- Ir6BeZnGa4 (P4mm), (106) surface: r2SCAN meta-GGA surface energy 1.9 J/m2
- K2CdTe2 (Ibam), (010) surface: r2SCAN+rVV10 surface energy 0.2 J/m2
- Hf2Os4AlSb (#123), (113) surface: r2SCAN meta-GGA surface energy 2.5 J/m2
- Li3Ta8Ir8Al3Sn5 (#25), (010) surface: DFT (PBEsol) (remark: may be polar) surface energy 2.2 J/m2
- VMo7 (P4/mmm), (112) surface: r2SCAN meta-GGA surface energy 3.0 J/m2
- ZnBe2N2 (P-3m1), (01-13) surface: r2SCAN meta-GGA surface energy 1.2 J/m2
- Mg3B2N4 (#13), (11-1) surface: r2SCAN meta-GGA (remark: may be polar) surface energy 0.9 J/m2
- CsInO2 (R-3m), (10-14) surface: r2SCAN meta-GGA surface energy 0.2 J/m2